Calculated properties

DFT-PBEsol gives Zn substituting for Cu (next to 3 Au, 5 In and 6 Ni) in Ni5AuCu2In4 in P3m1 (1 in 6) a substitutional energy of -0.2 eV.
DFT-PBEsol gives ScFeCo2Sb2 in Pmn21 a magnetization M of 0.5 μB/atom.
PBEsol0+SOC predicts that neutral antisite phosphorus on the arsenic sublattice in Al6 As1 P2 Sb3 in P3m1, #156 (periodic cell with 48 atoms) has a theoretical widest gap in the density of states around EF of 1.277 eV and a theoretical energy gap between occupied and unoccupied states of 1.277 eV.
r2SCAN+rVV10 predicts that Ni1 Sb1 Te1 in P213, #198 has a ΔEf of -0.2 eV atom⁻¹.
vdW-DF3-opt1 predicts that a (10-10) film of Ag5Al (about 9 Å thick ({11-20} on the underlying hexagonal axes), with Li for the outermost Ag) has a work function Φ of 3.0 eV.
DFT-PBEsol gives Bi1 Cu1 Se3 Sr1 in P21/m, #11 a CBM effective mass of 0.25 m₀.
DFT (r2SCAN) gives Hf substituting for Ti (site 3 of 5) in Ti5V3Al2N6 in P3m1 (20% Hf) an a of 2.984 Å, a cell length c of 23.12 Å, an avg. dopant–NN distance (3 neighbors) of 2.212 Å and a change in cell volume per atom of 2.693 %.
MACE-MPA-0 (machine-learned potential) gives CrRu2 in Pnma a lowest ω_opt(Γ) (< 0 if imaginary) of 85.06 cm⁻¹.
DFT-PBEsol predicts that neutral antisite cadmium on the aluminum sublattice (site 1 of 2) in Al2 Cd1 S3 Se1 in P1, #1 (periodic cell with 35 atoms) has a total spin magnetic moment of the cell of 1 μB and a maximum atom-resolved spin moment of 0.129 μB.
DFT (r2SCAN) predicts that As2 P1 Pd8 (100) in C2/m, #12 (6.7 Å slab) has a surface energy per unit area of 1.2 J/m².
DFT-PBEsol predicts that antiperovskite Fe3NiN has a density of states within about 0.4 eV of the Fermi energy of 1.127 states/eV per atom, a spin polarisation of the electronic states near the Fermi level of -40.41 % and a maximum atom-resolved spin moment of 2.045 μB.
DFT-PBEsol gives a neutral interstitial boron atom in Cu1 Ga1 Hf4 in P4/mcc, #124 (24-atom supercell, elemental reference states) a defect formation energy of 0.1 eV.
DFT (r2SCAN) gives Ni1 S6 Ti3 (11-20) in R-3, #148 (8.6 Å slab) a theoretical electronic band gap of 0.0 eV. When bulk Ni0.3333TiS2 (alloy) is measured, the band gap is 0 eV (a metal, no gap).
HSEsol gives Au1 In1 Ni2 in P6mm, #183 a density of states within about 0.4 eV of the Fermi energy of 0.442 states/eV per atom.
HISS predicts that substitutional cobalt on the copper site in Cu3N (cuprous nitride) in Pm-3m, #221 (1 of 24 replaced) has a theoretical widest gap in the density of states around EF of 1.055 eV, a theoretical energy gap between occupied and unoccupied states of 1.055 eV, a total spin magnetic moment of the cell of 2 μB and a maximum atom-resolved spin moment of 1.865 μB. Experimentally, undoped Cu3N (anti-ReO3, Pm-3m) has an optical gap of 1.92 eV (UV-vis absorption).
PBEsol+DMFT predicts that Co1 Cu1 Pt2 (110) in P4/mmm, #123 (3.8 Å slab) has a largest lasting magnetic moment of any d shell in the paramagnetic regime of 1.917 μB and a maximum equal-time d-shell moment of 2.057 μB.
DFT-PBEsol predicts that Ba2 I2 Mg1 S2 (100) in I4/mmm, #139 (12.4 Å slab) has an electron affinity (EA) of 2.4 eV.
LDA+U+SOC gives TmIn3 in Pm-3m a density of states within about 0.2 eV of the Fermi energy of 0.408 states/eV per atom, a maximum atom-resolved spin moment of 0.739 μB and a maximum absolute site-resolved orbital moment m_orb of 1.540 μB.
r2SCAN+rVV10 predicts that Mo1 Ta2 V3 in R-3m, #166 (remark: doubtful: the average over energy may be far from the value at the Fermi level itself, and can even change the other way) has a density of states within about 0.4 eV of the Fermi energy of 0.666 states/eV per atom.
DFT (LDA) predicts that Np1 Pd2 Si2 in I4/mmm, #139 (remark: not the ground state) has a magnetization M of 0.7 μB/atom.
PET-OMat-S (machine-learned potential) gives Co4 Ni2 Pd1 Pt1 in Pm, #6 a volume of 12 A^3/atom.
DFT (r2SCAN) predicts that Nb2 Ta1 (010) in Cmmm, #65 (13.9 Å slab) has a density of states within about 0.2 eV of the Fermi energy of 1.335 states/eV per atom.
DFT-PBEsol predicts that B substituting for Ge (site 4 of 4) in Sn5Ge7 in P-4m2 (1 in 14) has a density of states within about 0.4 eV of the Fermi energy of 0.147 states/eV per atom.
hybrid DFT (HSE06) predicts that Au1 N3 Zr4 in P63/mmc, #194 has a density of states within about 0.4 eV of the Fermi energy of 0.317 states/eV per atom.
HISS predicts that neutral antisite silicon on the platinum sublattice (site 2 of 3) in Ca2 Pt4 Sc1 Si3 in C222, #21 (periodic cell with 30 atoms) has a density of states within about 0.4 eV of the Fermi energy of 0.394 states/eV per atom.
DFT (r2SCAN) gives Sc5S6 in C2/m a minimum nearest-neighbour distance of 2.572 Å.
DFT (r2SCAN) gives Pb substituting for Ta in M'-YTaO4 in P2/c (1 in 4) an a of 5.166 Å, a length of lattice vector b of 5.464 Å, a cell length c of 5.337 Å, an avg. dopant–NN distance (6 neighbors) of 2.188 Å and a change in cell volume per atom of 1.891 %.
DFT (LDA) predicts that substitutional gallium on the aluminum site in Al3 Mg3 Zn1 in P63/m, #176 (1 of 12 replaced) (remark: doubtful) has a density of states within about 0.4 eV of the Fermi energy of 0.371 states/eV per atom.
SCAN gives substitutional germanium on the silicon site in Ra2 Si1 in Fm-3m, #225 (1 of 8 replaced) (remark: doubtful: it includes the strain energy of another functional's geometry) a substitutional energy of -0.5 eV.
PBEsol+SOC gives a neutral In vacancy (site 1 of 2) in Y2In3Al3N8 in P-4 (32-atom cell) a total spin magnetic moment of the cell of 1 μB, a maximum atom-resolved spin moment of 0.311 μB and a maximum absolute site-resolved orbital moment m_orb of 0.001 μB.
MS-PBEl gives a slab cut parallel to the (010) plane of Ba1 In5 Rh2 (film thickness ~8 Å, plane indexed on the ordered lattice) a density of states within about 0.2 eV of the Fermi energy of 0.595 states/eV per atom.
MACE-MPA-0 (machine-learned potential) predicts that Co3 Fe3 Pt2 in Fmmm, #69 has a volume of 13 A^3/atom.